First-principles data

Calculations on CCHCHCCHC on O/Ru(0001) at an O precoverage of 9.8 atoms/nm² (1.02 nm² surface supercell) with rev-vdW-DF2 yield a d(C_ads–Ru_surf), shortest of 1.98 Å, a d_max(C-C) within the adsorbate of 1.46 Å and a length of the longest C-H bond within the adsorbed species of 1.10 Å.